First-principles data

With GGA-PBEsol, we obtain for Fr2 H4 Ni1 (I4/mmm, #139) an electron effective mass m* of 0.50 m₀.
Calculations on a sheet of RhPoBr (C2/m) (1 layer) with rVV10 yield a computed direct band gap of 0.980 eV.
With GGA-PBEsol, we obtain for Cu incorporated on the Zn sublattice (Cu_Zn) (site 4 of 6) in S3 Se2 Te1 Zn6 (P3m1, #156) (1 in 18) (remark: doubtful) a net spin magnetization integrated over the cell of 0.245 Bohr magnetons and a largest on-site spin moment of 0.114 Bohr magnetons.
With HSE, we obtain for the Co1 Ti1(001) surface (Cmcm, #63) (7.9 Å film) (remark: doubtful: it includes the strain energy of another functional's geometry) a specific surface energy of 2.60 J/m2.
With HISS, we obtain for HfVS2Se2 (Pm) a density of electronic states g(E) within roughly 0.2 eV on either side of the Fermi level of 0.261 states/eV per atom, a spin polarization near the Fermi level of 50.48 % and a largest on-site spin moment of 1.715 Bohr magnetons.
With AM05, we obtain for Mo4 N8 Ru1 Ti3 (Cm, #8) a density of electronic states g(E) within roughly 0.4 eV on either side of the Fermi level of 0.367 states/eV per atom.
With LDA, we obtain for Cd incorporated on the In sublattice (Cd_In) in Ga1 In1 O4 Zn1 (R3m, #160) (1 in 4) (remark: doubtful: it includes the strain energy of another functional's geometry) a substitution energy E_sub of 2.98 eV.
With MACE-MPA-0 (machine-learned potential), we obtain for C1 Hf1 Sb1 Zr1 (P-3m1, #164) a lowest optical phonon frequency at Γ (imaginary shown as negative) of 64.82 cm⁻¹.